a-HfO2 with an OH site density of 6.7 sites/nm², reaction MoCl5 → MoCl4* + Cl*, 1.19 nm² cell, gas at 10 Pa; transition-state theory on ωB97M-V//r2SCAN+rVV10 (remark: r2SCAN+rVV10 missed its lab check on sticking probabilities; one patch of a glass that a learned potential made; other bonds change too); log10 of the reverse rate constant in s⁻¹ at 250 °C 0.7; base-10 logarithm of the reactive sticking coefficient, 250 °C 0.0
bare Cu(111), reaction C3H7Cl2Si* + H2O → C3H8Cl2Si + OH* at a full inhibitor layer of trichloro(propyl)silane (bound by Si(nPr)Cl3 → SiC3H7Cl2* + Cl*; 2.0 per nm²), 1.48 nm² cell, gas at 10 Pa; transition-state theory on optB88-vdW//r2SCAN+rVV10 (remark: r2SCAN+rVV10 missed its lab check on layers' densities and losses); log10 of the reverse rate constant in s⁻¹ at 250 °C 4.7; EA (Arrhenius) for volatile product desorption at 250 °C 0.81 eV; lg(k_des/s⁻¹) for gaseous product desorption, T = 250 °C 9.1; base-10 logarithm of the reactive sticking coefficient, 250 °C -11.3
clean tungsten (110) surface, reaction [C3H7O]* + Mo(CO)6 → [C3H7O]Mo(CO)5* + CO at a full inhibitor layer of isopropanol (bound by iPrOH → C3H7O* + ½ H2; 4.0 per nm²), less one molecule per cell,, 1.48 nm² cell, gas at 10 Pa; transition-state theory on optB88-vdW//r2SCAN+rVV10 (remark: not checked against measurements; from a constrained structure, not a true saddle; other bonds change too; the top may be a constrained point on the way into the layer; with estimated vibrations); log10 of the reverse rate constant in s⁻¹ at 250 °C -15.3
TiN(111):NH (one NH in each N site of the next layer to grow), reaction N-H* + MoCl5 → N-MoCl4* + HCl, 0.93 nm² cell, gas at 10 Pa; transition-state theory on optB88-vdW//r2SCAN+rVV10 (remark: r2SCAN+rVV10 missed its lab check on sticking probabilities; a lower path may exist); log10 of the reverse rate constant in s⁻¹ at 250 °C 11.3; base-10 logarithm of the reactive sticking coefficient, 250 °C -0.2
clean ruthenium (0001) surface, reaction HfCl4 → HfCl3* + Cl* at a full inhibitor layer of acetylacetone (enol) (bound by Hacac → C5H7O2* + ½ H2; 2.5 per nm²), less one molecule per cell,, 1.57 nm² cell, gas at 10 Pa; transition-state theory on r2SCAN+rVV10 (remark: not checked against measurements; with estimated vibrations); log10 of the reverse rate constant in s⁻¹ at 250 °C 6.9; base-10 logarithm of the reactive sticking coefficient, 250 °C 0.0
clean molybdenum (110) surface, reaction GaCl3 → GaCl2* + Cl* at a full inhibitor layer of butanethiol (bound by BuSH → C4H9S* + ½ H2; 5.9 per nm²), less one molecule per cell,, 1.54 nm² cell, gas at 10 Pa; transition-state theory on optB88-vdW//r2SCAN+rVV10 (remark: not checked against measurements; from a constrained structure, not a true saddle; other bonds change too; the inhibitors move aside, over an unknown barrier; the top may be a constrained point on the way into the layer; with estimated vibrations); log10 of the reverse rate constant in s⁻¹ at 250 °C -5.5
amorphous SiO2 with 4.1 OH per nm², carrying the product of O-H* + MoCp2H2 → O-MoH(C5H5)2* + H2, reaction MoH(C5H5)2* + H2 → MoH2(C5H5)2* + H* (with that H on an atom that held the fragment), 1.45 nm² cell, gas at 10 Pa; transition-state theory on optB88-vdW//r2SCAN+rVV10 (remark: not checked against measurements; a product has no bond to the surface, and might desorb; an approximate top, which may be no true saddle; one patch of a glass that a learned potential made; other bonds change too; the precursor's own reaction is doubtful; the slab has a lower form); log10 of the reverse rate constant in s⁻¹ at 250 °C 3.0
a-Al2O3 with an OH site density of 7.2 sites/nm², reaction WF6 → WF5* + F* at a full inhibitor layer of bis(dimethylamino)dimethylsilane (bound by SiMe2(NMe2)2 + H* → SiC4H12N* + C2H7N; 1.8 per nm²), 1.11 nm² cell, gas at 10 Pa; transition-state theory on rev-vdW-DF2//r2SCAN+rVV10 (remark: not checked against measurements; a product has no bond to the surface, and might desorb; a surface atom is drawn up, over an unknown barrier; from a constrained structure, not a true saddle; one patch of a glass that a learned potential made; other bonds change too; the slab has a lower form; the top may be a constrained point on the way into the layer; with estimated vibrations); log10 of the reverse rate constant in s⁻¹ at 400 °C -1.7
a-Si3N4 with an areal density of 4.3 per nm² for NH2 and 4.3 per nm² for NH, reaction N-H* + PCl3 → N-PCl2* + HCl, 1.16 nm² cell, gas at 10 Pa; transition-state theory on ωB97M-V//r2SCAN+rVV10 (remark: r2SCAN+rVV10 missed its lab check on sticking probabilities; its edge-sharing tetrahedra may be unusually reactive; one patch of a glass that a learned potential made; the adsorbed by-product has given its proton to another atom; the slab has a lower form); log10 of the reverse rate constant in s⁻¹ at 250 °C -3.0
Si(100)-(2×1) with two H per dimer, one on each dimer atom, reaction Si-H* + Hf(MeCp)2Me2 → Si-Hf(MeCp)2Me* + CH4 (Hf(MeCp)2Me2 = dimethylbis(methylcyclopentadienyl)hafnium), 1.18 nm² cell, gas at 10 Pa; transition-state theory on r2SCAN+rVV10 (remark: this method missed its lab check on sticking probabilities); log10 of the reverse rate constant in s⁻¹ at 250 °C -6.1; base-10 logarithm of the reactive sticking coefficient, 250 °C -11.3
amorphous MoO3 with 4.1 × 10¹⁴ OH/cm² (model of Mo native oxide), reaction O-H* + Ru(dmbd)(CO)3 → O-Ru(CO)3(dmbd·H)* (Ru(dmbd)(CO)3 = tricarbonyl(2,3-dimethylbutadiene)ruthenium), 1.46 nm² cell, gas at 10 Pa; transition-state theory on HSE06-D3(BJ)//r2SCAN+rVV10 (remark: r2SCAN+rVV10 missed its lab check on sticking probabilities; a lower path may exist; a structure isn't fully relaxed; its electronic state is in doubt; one patch of a glass that a learned potential made; the path was followed in a higher electronic state); log10 of the reverse rate constant in s⁻¹ at 250 °C 6.1